Simulation summary

DFT (PBE) run on PbHgO3 (R32), (0001) in-plane biaxial strain of -2% finished: E(ε) − E(0) = 7.967 meV atom⁻¹, average in-plane stress (σxx + σyy)/2 (tensile > 0) = -4.011 GPa